Calculated properties

compound  symmetry  measured  functional  formation energy per atom [eV per atom]
ZnRu2Y2  No. 71  -  WC  -0.35
Ga6P5As  No. 115  -  GGA-PBEsol  -0.39
V2SrBa2O8  No. 166  -  r²SCAN  -3.12
PbLaS2Cl  No. 11  -  GGA-PBEsol  -1.56
AgBC4N4  No. 215  -  PET-OMAD-S (machine-learned potential)  0.34
ZnAg2GeS4  No. 7  ZnAg2GeS4 (phase not stated): formation enthalpy -449.2 kJ/mol (298 K)  HSE  -0.50
CdSrBaTeO6  No. 8  -  SevenNet-0 (machine-learned potential)  -1.97
Ti2AuAs3  No. 115  -  r²SCAN  -0.58
NiZrSi  No. 62  -  r²SCAN  -0.94
AgLi2AsS4  No. 121  -  PET-MAD-S 1.6 (machine-learned potential)  -0.71
Ni3RuLu2  No. 166  -  PET-OMat-S (machine-learned potential)  -0.46
W3Mo5  No. 65  -  PET-MAD-S 1.6 (machine-learned potential)  0.00